Simulation summary

## 3C-SiC (F-43m), interstitial Ag, in the growth that favours it most
r²SCAN with HSE06 band edges results
remark: further charges may be stable
formation energy with Fermi level in mid gap: 9.55 eV

## Ba3Ge4Rh4 (I-43m), neutral V_Rh center, Rh-rich
r2SCAN meta-GGA results
formation energy: 1.71 eV

## Al12Fe7 (P-1), Al–Fe antisite pair, charge: 0
r2SCAN meta-GGA results
energy to exchange two nearby atoms: 0.31 eV

## CCaN2 (R-3m), (11-20) face, CCaN2-terminated, with CCaN2 beneath, from the bulk band edges
r2SCAN meta-GGA results
electron affinity: 0.75 eV

## Ga3Os (P42/mnm), self-trapped hole (STH)
r2SCAN meta-GGA results
remark: no self-trapped carrier was found
trapping energy: 0.00 eV

## m-HfO2, Cu_i-Ca_Hf associate
HSE06 hybrid DFT results
transition level above valence band (+2/+1): 0.31 eV
transition level below conduction band (+2/+1): 5.37 eV
transition level above valence band (+1/0): 1.08 eV
transition level below conduction band (+1/0): 4.60 eV
transition level above valence band (0/-1): 3.02 eV
transition level below conduction band (0/-1): 2.66 eV

## gamma-BaO6P2, (10-1) face, terminated by 2 O, with O beneath
r2SCAN meta-GGA results
filled surface states above valence top: 0.57 eV
tensile surface stress averaged over directions: 0.2 N/m

## CdGeO5Pt (C2/c), In_Cd center
r²SCAN with HSE06 band edges results
remark: further charges may be stable
transition level above valence band (+1/0): 1.82 eV
transition level below conduction band (+1/0): 0.55 eV

## YAuS2 (R-3m), P on S's site
HSE06 hybrid DFT results
transition level above valence band (+1/0): 0.37 eV
transition level below conduction band (+1/0): 2.39 eV
transition level above valence band (0/-1): 0.96 eV
transition level below conduction band (0/-1): 1.80 eV

## O7Sc2Ti2 (C2/m), (110) face, O-terminated, with O and Sc beneath, from the bulk band edges
HSE06 hybrid DFT results
ionization energy: 8.76 eV

## alpha-Al2O3 (R-3c), C on Al's site next to N on O's site
HSE06 hybrid DFT results
metastable transition level above valence band (0/-1): 5.80 eV
metastable transition level below conduction band (0/-1): 2.30 eV
metastable transition level above valence band (-1/-2): 5.00 eV
metastable transition level below conduction band (-1/-2): 3.10 eV

## ordered PbZr0.5Ti0.5O3 (R3m), Ta_Pb center, site 3a at 0 0 0
r²SCAN with HSE06 band edges results
remark: further charges may be stable
transition level above valence band (+3/+2): 3.18 eV
transition level below conduction band (+3/+2): 0.70 eV
transition level above valence band (+2/+1): 3.30 eV
transition level below conduction band (+2/+1): 0.58 eV